DFT results

formation of adsorbed 1,3-cyclohexadiene and O* from cyclo[CH(O)CHCH2CH2CHCH]* on Rh(211), chd: 1,3-cyclohexadiene; optB88-vdW//rev-vdW-DF2 (remark: the same calculation in rev-vdW-DF2 missed its lab check); transition-state energy relative to the adsorbed reactant: 0.40 eV
gaseous TaF(OH), name: fluoro(hydroxo)tantalum; binary-encounter-Bethe (BEB) theory on Hartree-Fock orbitals with an ωB97M-V threshold (remark: not checked against measurements; Hartree-Fock's electronic state may differ from DFT's; a ground state's spin is unsure); electron-impact ionization rate constant (Maxwellian EEDF, T_e = 2 eV): 6.2e-16 m³/s; electron-impact ionization rate constant (Maxwellian EEDF, T_e = 3 eV): 3.3e-15 m³/s; electron-impact ionization rate constant (Maxwellian EEDF, T_e = 5 eV): 1.5e-14 m³/s; electron-impact ionization rate constant (Maxwellian EEDF, T_e = 10 eV): 6.3e-14 m³/s
H2 on the Si/Ti-terminated C54 TiSi2(131) surface (a < b < c setting); rev-vdW-DF2; adsorption-induced change in zero-point energy: 0.1 eV; q_ads (Bader): -0.05 e; adsorption-induced work function change at a coverage of one adsorbate per 1.11 nm²: -0.10 eV; top harmonic vibrational frequency of the adsorbed species: 3731 cm⁻¹
gas-phase dissociation SiMe2(OMe) → SiMe2 + OCH3; B2GP-PLYP-D3(BJ)//ωB97X-D3(BJ) (remark: not checked against measurements); bond dissociation energy at 0 K: 3.83 eV
vacant O site with NH introduced, near the interface of amorphous Al2O3 on amorphous InGaZnO4, z = 2.4 Å into amorphous InGaZnO4, with z = 0 at interface 1; HSE (remark: one site in one model); total spin magnetic moment (q = +2): 0.00 μ_B
monoclinic HfO2 (P21/c), interstitial Ru, net spin 0 μB at charge 0 and 1 μB at charge -1, in a metastable form at charge 0; r²SCAN (remark: one charge is never the lowest (negative U); this method missed its lab check); ε(0/1−) − E_v: 3.55 eV; E_c − ε(0/1−): 1.04 eV
the reaction 7/2 [Al(N(CH3)2)3]2(g) + TiF4(g) → Al3Ti(s) + 4 Al(N(CH3)2)2F(g) + 13 CH3NCH2(g) + 13/2 H2(g); rev-vdW-DF2 (remark: this method missed its lab check, putting depositions too far uphill); ZPE-uncorrected reaction energy (electronic energies only): 24.19 eV; thermodynamic driving force as ΔG of reaction at 200 °C, each gas at 1 bar: 6.95 eV; thermodynamic driving force as ΔG of reaction at 300 °C, each gas at 1 bar: 3.88 eV; thermodynamic driving force as ΔG of reaction at 400 °C, each gas at 1 bar: 0.80 eV
tetragonal (P42/nmc) HfO2 co-doped with 3.12 at.% In and 3.12 at.% Ta (cation basis), relaxed lattice parameters and positions (zero stress), one Hf30InTaO64 SQS, no configurational averaging; r2SCAN+rVV10 (remark: not checked against measurements); smallest pseudocubic lattice constant: 5.051 angstrom; intermediate edge length of the pseudocubic cell: 5.052 angstrom; longest pseudocubic lattice parameter: 5.187 angstrom